Computed values

Crystal, Symmetry, Functional, Wavenumber of the lowest-lying optical phonon at the Brillouin zone centre (negative if imaginary) [cm⁻¹]
Co₂SrB₂, Fddd, PET-OMat-S (machine-learned potential), 116.4